a-In–Ga–Zn–O with cation ratio In:Ga:Zn = 1:1:4, In atom (bonded to 6 O; 2.57 Å from the defect) at interstitial H (charge -1; as a hydroxyl; nearest metals In at 2.4 Å, Zn at 2.5 Å, In at 2.6 Å, Zn at 2.6 Å and Ga at 3.5 Å) by HSE06 on r2SCAN geometries (remark: such values missed their lab check, which had only other elements; a learned potential made the glass; it may ionize in a larger cell; metals trap two of the electrons, and in HSE06 such forms are almost never as stable as charge +1) => C_Q(¹¹⁵In) 265 MHz
amorphous InGaZnO4 generated with a cooling rate of 270 K/ps, In atom (with a share of the trapped electrons; neighbours O at 2.10, 2.14, 2.27, 2.28 and 2.35 Å; nearest metal Ga at 3.02 Å; 2.06 Å from the defect) at an O vacancy (charge 0; the missing O was bonded to 2 In and 1 Ga; nearest metals In at 1.7 Å, In at 2.1 Å, Ga at 2.4 Å, Ga at 3.1 Å and Ga at 3.4 Å) by HSE06 on r2SCAN geometries (remark: such values missed their lab check, which had only other elements; a learned potential made the glass; the structure isn't a minimum in HSE06; the sign means little, as η is near 1) => C_Q(¹¹⁵In) -239 MHz, EFG asymmetry parameter η 0.87
amorphous In2O3, In atom (bonded to 6 O; 2.66 Å from the defect) (the lower in coupling of 2 such) at an O vacancy holding two H (charge +2; as one H on metal and a hydroxyl; the missing O was bonded to 4 In; nearest metals In at 2.0 Å, In at 2.3 Å, In at 2.4 Å, In at 3.0 Å and In at 3.7 Å) by r2SCAN meta-GGA (remark: such values missed their lab check, which had only other elements; a learned potential made the glass) => C_Q(¹¹⁵In) -166 MHz, EFG asymmetry parameter η 0.38
amorphous In-Zn-O with In:Zn = 5:1, In atom (with a share of the trapped electrons; neighbours O at 2.12, 2.16 and 2.32 Å; nearest metal In at 2.82 Å; 2.87 Å from the defect) at interstitial H (charge -1; as a hydroxyl; nearest metals In at 2.4 Å, In at 2.6 Å, In at 2.6 Å, In at 2.9 Å and In at 3.0 Å) by r2SCAN meta-GGA (remark: such values missed their lab check, which had only other elements; a learned potential made the glass; it may ionize in a larger cell; metals trap two of the electrons, and in HSE06 such forms are almost never as stable as charge +1; includes a lasting rearrangement of the glass) => C_Q(¹¹⁵In) -410 MHz, EFG asymmetry parameter η 0.89